When a Ga atom (bonded to 4 O; 3.24 Å from the defect) at an O vacancy holding one H (charge +1; as H on metal; the missing O was bonded to 1 Ga and 2 Zn; nearest metals Zn at 2.0 Å, Ga at 2.1 Å, Zn at 2.3 Å, Ga at 2.9 Å and Ga at 3.2 Å) in non-crystalline Ga-Zn oxide of metal composition Ga:Zn = 1:1 is calculated with LAK on r²SCAN geometries (remark: such values missed their lab check; a learned potential made the glass; the sign means little, as η is near 1), the ⁷¹Ga quadrupole coupling constant (C_Q) is -12.0 MHz.

We ran r²SCAN on a Ga atom (bonded to 5 O at 1.86 to 2.04 Å) in Ga2O3 with an amorphous structure (melt-quench model no. 7, without defects) (remark: such values missed their lab check; a learned potential made the glass) and found that its ⁷¹Ga quadrupole coupling constant (C_Q) is -27.1 MHz and its electric-field-gradient (EFG) asymmetry η is 0.40.

We ran HSE06 on r²SCAN geometries on a Ga atom (bonded to 5 O; 3.50 Å from the defect) at interstitial H (charge +1; as a hydroxyl; nearest metals Ga at 2.4 Å, Zn at 2.5 Å, Ga at 3.1 Å, Ga at 3.2 Å and Ga at 3.3 Å) in amorphous mixed oxide of indium, gallium and zinc in the atomic proportions 1:4:1 (remark: such values missed their lab check; a learned potential made the glass; includes a lasting rearrangement of the glass; the sign means little, as η is near 1) and found that its ⁷¹Ga quadrupole coupling constant (C_Q) is -7.1 MHz.

We ran r²SCAN on a Ga atom (bonded to 5 O; to 4 O without the defect; 2.59 Å from the defect) at interstitial H (charge +1; as a hydroxyl; nearest metals Ga at 2.4 Å, Zn at 2.5 Å, Ga at 2.6 Å, Ga at 3.0 Å and Ga at 3.1 Å) in non-crystalline Ga-Zn oxide of metal composition Ga:Zn = 2:1 (remark: such values missed their lab check; a learned potential made the glass) and found that its ⁷¹Ga quadrupole coupling constant (C_Q) is -18.4 MHz and its electric-field-gradient (EFG) asymmetry η is 0.67.

When a Ga atom (bonded to 4 O at 1.85 to 1.89 Å) (the 2nd highest in coupling of 3 such) in non-crystalline In-Ga oxide of metal composition In:Ga = 1:5 (melt-quench model no. 7, without defects) is calculated with HSE06 on r²SCAN geometries (remark: such values missed their lab check; a learned potential made the glass), the ⁷¹Ga quadrupole coupling constant (C_Q) is 17.5 MHz.

When a Ga atom (with a share of the trapped electrons; neighbours O at 1.83, 1.87 and 1.89 Å; nearest metal Ga at 2.32 Å; 4.73 Å from the defect) at an O vacancy holding one H (charge -1; as H on metal; the missing O was bonded to 3 Ga; nearest metals Ga at 1.8 Å, Ga at 1.8 Å, Ga at 2.5 Å, Ga at 3.4 Å and Ga at 3.7 Å) in non-crystalline Ga-Zn oxide of metal composition Ga:Zn = 5:1 is calculated with r²SCAN (remark: such values missed their lab check; a learned potential made the glass; metals trap two of the electrons), the ⁷¹Ga quadrupole coupling constant (C_Q) is -24.1 MHz and the electric-field-gradient (EFG) asymmetry η is 0.11.

We ran LAK on r²SCAN geometries on a Ga atom (bonded to 4 O; 3.52 Å from the defect) at an O vacancy (charge 0; the missing O was bonded to 1 In and 2 Ga; nearest metals Ga at 1.2 Å, In at 2.2 Å, Ga at 2.6 Å, Ga at 2.8 Å and Ga at 3.5 Å) in amorphous In-Ga oxide (In:Ga = 1:2) (remark: such values missed their lab check; a learned potential made the glass) and found that its ⁷¹Ga quadrupole coupling constant (C_Q) is 27.7 MHz.